{"compound": "ordered Cd0.5Hg0.5S", "space_group": "P3m1", "system": "neutral V_Hg (site 2 of 3), 36-site supercell", "method": "PBEsol", "remark": "doubtful: the moment doesn't fit the electron count, so bands are partly filled on this k-mesh", "net spin magnetization integrated over the cell [Bohr magnetons]": 0.591, "largest local magnetic moment (spin contribution) [Bohr magnetons]": 0.076}
{"compound": "B-Nb2O5", "space_group": "C2/c", "system": "Sn_Nb, on 1 of 8 sublattice sites", "method": "PBE", "remark": "doubtful: the moment doesn't fit the electron count, so bands are partly filled on this k-mesh", "net spin magnetization integrated over the cell [Bohr magnetons]": 0.750, "largest local magnetic moment (spin contribution) [Bohr magnetons]": 0.090}
{"compound": "Sc2O2S", "space_group": "P6_3/mmc", "system": "neutral V_Sc, 30-site supercell", "method": "r²SCAN", "remark": "doubtful", "net spin magnetization integrated over the cell [Bohr magnetons]": 0.941}
{"compound": "SnGe3Si2N8", "space_group": "Pm", "system": "C substituting for N (site 7 of 8), 1 in 16", "method": "r²SCAN", "net spin magnetization integrated over the cell [Bohr magnetons]": 1, "largest local magnetic moment (spin contribution) [Bohr magnetons]": 0.441}
{"compound": "K2MnV2O7", "space_group": "P-42_1m", "system": "Zr_V, on 1 of 4 sublattice sites", "method": "LDA", "net spin magnetization integrated over the cell [Bohr magnetons]": 9, "largest local magnetic moment (spin contribution) [Bohr magnetons]": 4.394}
{"compound": "TiSi4C5", "space_group": "R3m", "system": "neutral V_C (site 3 of 5), 40-site supercell", "method": "PBEsol", "remark": "doubtful: the moment doesn't fit the electron count, so bands are partly filled on this k-mesh", "net spin magnetization integrated over the cell [Bohr magnetons]": 0.626, "largest local magnetic moment (spin contribution) [Bohr magnetons]": 0.161}
{"compound": "Ga5AlN6", "space_group": "P31m", "system": "neutral Al_i, 36-site supercell", "method": "PBE", "net spin magnetization integrated over the cell [Bohr magnetons]": 0.926, "largest local magnetic moment (spin contribution) [Bohr magnetons]": 0.184}
{"compound": "ordered GaTe0.25Se0.75", "space_group": "P3m1", "system": "Sb_Te, on 1 of 4 sublattice sites", "method": "PBE+D3(BJ)", "remark": "doubtful: the moment doesn't fit the electron count, so bands are partly filled on this k-mesh", "net spin magnetization integrated over the cell [Bohr magnetons]": 0.549, "largest local magnetic moment (spin contribution) [Bohr magnetons]": 0.102}
{"compound": "rhombohedral BN", "system": "neutral V_N, 32-site supercell", "method": "LDA", "remark": "doubtful", "net spin magnetization integrated over the cell [Bohr magnetons]": 0.249, "largest local magnetic moment (spin contribution) [Bohr magnetons]": 0.010}
{"compound": "Zr3Sn3N8", "space_group": "R-3m", "system": "neutral V_Zr (6-fold site), 28-site supercell", "method": "LDA", "net spin magnetization integrated over the cell [Bohr magnetons]": 4, "largest local magnetic moment (spin contribution) [Bohr magnetons]": 0.556}
{"compound": "TaMoCo6", "space_group": "P4/mmm", "system": "neutral V_Co (next to 8 Co and 4 Mo), 32-site supercell", "method": "PBE", "remark": "doubtful", "net spin magnetization integrated over the cell [Bohr magnetons]": 5.076}
{"compound": "Sr2LaFeO6", "space_group": "R-3", "system": "Na substituting for Sr, 1 in 6", "method": "WC", "net spin magnetization integrated over the cell [Bohr magnetons]": 10, "largest local magnetic moment (spin contribution) [Bohr magnetons]": 2.421}
{"compound": "AlCl3", "space_group": "C2/m", "system": "Zn_Al, 12.5% Zn doping, -1.5% biaxial strain in the (001) plane", "method": "PBEsol+D3(BJ)", "remark": "doubtful: the moment doesn't fit the electron count, so bands are partly filled on this k-mesh", "net spin magnetization integrated over the cell [Bohr magnetons]": 0.740, "largest local magnetic moment (spin contribution) [Bohr magnetons]": 0.076}
{"compound": "AlAs", "space_group": "I-4m2", "system": "neutral V_Al, -1% biaxial strain in the (001) plane, 32-atom supercell", "method": "LDA", "remark": "doubtful", "net spin magnetization integrated over the cell [Bohr magnetons]": 0.446, "largest local magnetic moment (spin contribution) [Bohr magnetons]": 0.063}
{"compound": "SrPbTi2O6", "space_group": "P4mm", "system": "Ta_Ti, with 25% tantalum", "method": "PBE", "remark": "doubtful: the moment doesn't fit the electron count, so bands are partly filled on this k-mesh", "net spin magnetization integrated over the cell [Bohr magnetons]": 0.625, "largest local magnetic moment (spin contribution) [Bohr magnetons]": 0.153}
{"compound": "MgB2TiO6", "space_group": "R-3", "system": "Bi_Ti, on 1 of 4 sublattice sites", "method": "PBEsol", "net spin magnetization integrated over the cell [Bohr magnetons]": 1, "largest local magnetic moment (spin contribution) [Bohr magnetons]": 0.194}
{"compound": "ordered Ge0.5Si2.5N4", "space_group": "I-4", "system": "neutral V_Si (site 2 of 2), 28-site supercell", "method": "r²SCAN", "net spin magnetization integrated over the cell [Bohr magnetons]": 4, "largest local magnetic moment (spin contribution) [Bohr magnetons]": 0.261}
{"compound": "ordered CoGe0.25Si0.75", "space_group": "R3", "system": "neutral Co_Ge, 32-site supercell", "method": "TPSS", "remark": "doubtful: the moment doesn't fit the electron count, so bands are partly filled on this k-mesh", "net spin magnetization integrated over the cell [Bohr magnetons]": 4.816, "largest local magnetic moment (spin contribution) [Bohr magnetons]": 1.791}
{"compound": "ordered In0.75Ga0.25Se", "space_group": "P3m1", "system": "neutral Ga_Se (site 2 of 4), 32-site supercell", "method": "r2SCAN+D3(BJ)", "remark": "doubtful: the moment doesn't fit the electron count, so bands are partly filled on this k-mesh", "net spin magnetization integrated over the cell [Bohr magnetons]": 0.778, "largest local magnetic moment (spin contribution) [Bohr magnetons]": 0.131}
{"compound": "Al2PAs", "space_group": "P3m1", "system": "Zn substituting for Al (site 3 of 6), 1 in 24", "method": "LDA", "remark": "doubtful: the moment doesn't fit the electron count, so bands are partly filled on this k-mesh", "net spin magnetization integrated over the cell [Bohr magnetons]": 0.556, "largest local magnetic moment (spin contribution) [Bohr magnetons]": 0.114}
{"compound": "ordered Sc0.5Al0.5N", "space_group": "P-6m2", "system": "neutral V_N (next to 2 Al and 3 Sc), 48-site supercell", "method": "LDA", "remark": "doubtful: the moment doesn't fit the electron count, so bands are partly filled on this k-mesh", "net spin magnetization integrated over the cell [Bohr magnetons]": 0.630, "largest local magnetic moment (spin contribution) [Bohr magnetons]": 0.035}
{"compound": "cubic spinel Ge3N4", "system": "Ga_Ge (4-fold site), on 1 of 12 sublattice sites", "method": "r²SCAN", "net spin magnetization integrated over the cell [Bohr magnetons]": 0.977, "largest local magnetic moment (spin contribution) [Bohr magnetons]": 0.093}
{"compound": "ordered MoS1.5Se0.5", "space_group": "Pmm2", "system": "Cl_Se, on 1 of 4 sublattice sites", "method": "LDA", "remark": "doubtful", "net spin magnetization integrated over the cell [Bohr magnetons]": 0.061, "largest local magnetic moment (spin contribution) [Bohr magnetons]": 0.020}
{"compound": "ordered MgS0.25Se0.75", "space_group": "Pm", "system": "neutral V_Mg (site 4 of 4), 32-site supercell", "method": "PBEsol", "net spin magnetization integrated over the cell [Bohr magnetons]": 2, "largest local magnetic moment (spin contribution) [Bohr magnetons]": 0.313}